Simulation summary

We ran optB86b-vdW on CoNi3 in I4/mmm and found that its N(E) within ~0.2 eV of EF is 1.308 states/eV per atom, its mean Fermi velocity ⟨vF⟩ is 2.517 10⁵ m/s, its spin polarisation of the electronic states near the Fermi level is -74.97 % and its largest local magnetic moment (spin contribution) is 1.684 Bohr magnetons. Measurements on CoNi3 (Fm-3m) find an ordered moment of 1.9 μB (for Co, neutron diffraction).

We ran r²SCAN+SOC on tetragonal KNiF2Cl2 in No. 123 and found that its N(E) within ~0.2 eV of EF is 0.211 states/eV per atom.

We ran v2-sregTM on cubic ScIrAg6 in No. 225 (lattice parameters set to ScIrRh6 values) (remark: doubtful) and found that its N(E) within ~0.2 eV of EF is 0.497 states/eV per atom.

When rhombohedral InGa2BAs4 in No. 160 ((0001) plane strained biaxially by -2.4%) is calculated with v2-sregTM, the N(E) within ~0.2 eV of EF is 0.029 states/eV per atom.

When tetragonal Y4AgAl3 in No. 139 is calculated with DFT (r2SCAN), the N(E) within ~0.2 eV of EF is 0.533 states/eV per atom.

When tetragonal TaAgPtNi in No. 119 is calculated with DFT (r2SCAN), the N(E) within ~0.2 eV of EF is 0.775 states/eV per atom, the mean Fermi velocity ⟨vF⟩ is 2.651 10⁵ m/s, the polarization-averaged intraband plasma energy is 3.659 eV, the unscreened plasma energy in the basal plane is 4.295 eV, the free-carrier plasma energy in the c direction is 1.813 eV and the product of resistivity and electron mean free path, averaged over directions is 12.62 10⁻¹⁶ Ω m².

We ran WC on hexagonal CaPtP in No. 194 and found that its N(E) within ~0.2 eV of EF is 0.475 states/eV per atom.

We ran DFT (r2SCAN) on tetragonal Ag2AlSn in No. 123 and found that its N(E) within ~0.2 eV of EF is 0.295 states/eV per atom, its polarization-averaged intraband plasma energy is 8.530 eV, its unscreened plasma energy in the basal plane is 8.778 eV, its free-carrier plasma energy in the c direction is 8.012 eV, its product of resistivity and electron mean free path, averaged over directions is 9.261 10⁻¹⁶ Ω m² and its basal-plane ρλ is 8.612 10⁻¹⁶ Ω m².

When orthorhombic WMoRu2 in No. 65 (lattice parameters set to WMoPt2 values) is calculated with MS2, the N(E) within ~0.2 eV of EF is 1.177 states/eV per atom and the mean Fermi velocity ⟨vF⟩ is 4.444 10⁵ m/s.

We ran DFT (PBEsol) on tetragonal Cu2GaFeTe4 in No. 82 and found that its N(E) within ~0.2 eV of EF is 0.635 states/eV per atom, its spin polarisation of the electronic states near the Fermi level is -23.48 % and its largest local magnetic moment (spin contribution) is 2.846 Bohr magnetons.

We ran DFT (r2SCAN) on tetragonal YAg5Sb in No. 123 and found that its N(E) within ~0.2 eV of EF is 0.479 states/eV per atom.

When niobium gallium carbide MAX phase in No. 194 ((10-10) plane strained biaxially by +1.6%) is calculated with r²SCAN+D3(BJ)-ATM, the N(E) within ~0.2 eV of EF is 0.421 states/eV per atom, the strain-induced change in total energy is 7.948 meV/atom and the mean in-plane normal stress in the tension-positive convention is 5.526 GPa.

When tetragonal Cu4P in No. 87 is calculated with SOGGA, the N(E) within ~0.2 eV of EF is 0.291 states/eV per atom.

When tetragonal AuCuIn4 in No. 97 is calculated with hybrid DFT (HSE06), the N(E) within ~0.2 eV of EF is 0.279 states/eV per atom.

We ran rSCAN on PdAl2 in Fm-3m and found that its N(E) within ~0.2 eV of EF is 0.371 states/eV per atom and its mean Fermi velocity ⟨vF⟩ is 10.98 10⁵ m/s.

We ran rSCAN on trigonal Ca2Zn3 in No. 164 and found that its N(E) within ~0.2 eV of EF is 0.595 states/eV per atom.